MgAl2Se4 (I-4) was studied in r2SCAN, where its modulus of rigidity (G) equals 21 GPa and its tensile modulus equals 54 GPa. Co3GaGe3 (F222) was studied in r2SCAN, where its E_form equals -0.04 eV atom⁻¹. the (11-23) FeZnP2 surface (P6_3/mmc) was studied in r2SCAN, where its WF equals 4.50 eV. NiPd2O3 (Pnma) was studied in r2SCAN+U, where its magnetization M equals 0.00 μB per atom. AgBiRuO4 (P1) was studied in r2SCAN+rVV10, where its density ρ equals 8.63 g/cc, its ΔE vs. competing phases equals 44 meV per atom, its cohesive energy equals 4.44 eV atom⁻¹ and its density of states at the Fermi energy equals 0.10 per eV per atom. Within r2SCAN+U, MgNb2V2O8 (P2_12_12) is found to have a site magnetic moment (max.) of 1.92 Bohr magnetons, a μ_0M of 0.00 T and an E(lowest non-FM order) − E(FM) of -223.1 meV per magnetic atom. Within r2SCAN+rVV10, LaRhS3 (Pnma) is found to have a modulus of rigidity (G) of 49 GPa and a tensile modulus of 127 GPa. Al4GeC2 (Cmcm) was studied in r2SCAN, where its density ρ equals 2.96 g/cc, its ΔE vs. competing phases equals 120 meV per atom and its cohesive energy equals 4.81 eV atom⁻¹. GdO2 (C2/m) (U: 5, valence: 3) was studied in r2SCAN+U, with Gd³⁺ and U = 5 eV, where its highest filled 4f level in r2SCAN+U equals -5.1 eV and its energy position of the first unoccupied 4f state from r²SCAN+U equals 6.6 eV. Zr2PON (P6_3mc) was studied in r2SCAN+rVV10, where its magnetization M equals 0.00 μB per atom. Within r2SCAN+U, V4O9(OH) (Aem2) is found to have a site magnetic moment (max.) of 0.63 Bohr magnetons, a μ_0M of 0.00 T and an E(lowest non-FM order) − E(FM) of -4.6 meV per magnetic atom. Within r2SCAN+rVV10, Th5CdAs2Se2 (R-3m) is found to have a magnetization M of 0.00 μB per atom. SnTaO2N (P-1) was studied in rev-vdW-DF2, where its V/N equals 16.7 Å³/atom. Within HSE06 fit to orders, Monte Carlo, nickel sulfate (Cmcm) (transition: Néel) is found to have a T_N from exchange constants fitted to HSE06 energies of spin configurations of 24 K. As measured, it has a Néel temperature of 37 K (CrVO4 type). SrMg2Ge (Pnma) was studied in r2SCAN, where its magnetization M equals 0.00 μB per atom. YGeO3 (P-1) was studied in r2SCAN, where its V/N equals 14.0 Å³/atom. InGeSbO6 (P312) was studied in AFQMC on cohesion (against r2SCAN), where its change in cohesive energy on going from DFT to auxiliary-field QMC equals 0.01 eV atom⁻¹. Within r2SCAN+U, TiV3O8 (P1) is found to have a magnetization M of 0.25 μB per atom. Within r2SCAN, MgFeIr2 (Fm-3m) is found to have an E_form of -0.29 eV atom⁻¹. Co3In (Cmcm) was studied in r2SCAN, where its V/N equals 13.6 Å³/atom. Within PBEsol, Sc5Nb3Fe6Be9Al (R3m) (remark: the magnetic order is undecided) is found to have a site magnetic moment (max.) of 0.42 Bohr magnetons, a μ_0M of 0.00 T, an absolute DOS spin polarization at E_F of 0.00 % and an E(lowest non-FM order) − E(FM) of -1 meV per magnetic atom. Y4GaN5 (P2/m) was studied in r2SCAN, where its E_form equals -1.58 eV atom⁻¹. Within r2SCAN, In4C (P-43m) is found to have a V/N of 22.7 Å³/atom. Within r2SCAN+rVV10, NbCuAu3As3 (C2/m) is found to have a density ρ of 11.43 g/cc, a ΔE vs. competing phases of 59 meV per atom, a cohesive energy of 4.14 eV atom⁻¹ and a density of states at the Fermi energy of 0.19 per eV per atom. Within r2SCAN, Cr4Si3 (P2/m) is found to have a density ρ of 5.61 g/cc, a ΔE vs. competing phases of 44 meV per atom, a cohesive energy of 4.17 eV atom⁻¹ and a density of states at the Fermi energy of 0.48 per eV per atom. Within r2SCAN, TlYNbO2 (P-3m1) is found to have an E_form of -2.06 eV atom⁻¹. Within HSE06, Mg4VO5 (R-3m) is found to have a magnetization M of 0.00 μB per atom. Within r2SCAN, Cu8O11 (Fdd2) is found to have a V/N of 9.9 Å³/atom. hexagonal rhenium diboride was studied in PBEsol, where its magnetization M equals 0.00 μB per atom. Within r2SCAN+rVV10, Rb3SbTe4 (Pnma) is found to have a V/N of 43.2 Å³/atom. cadmium cyanamide (R-3m) was studied in r2SCAN, where its modulus of rigidity (G) equals 24 GPa and its tensile modulus equals 65 GPa. the (10-14) SrIn2Ge6As2 surface (P-3m1) was studied in r2SCAN, where its surface energy σ equals 0.84 J m⁻².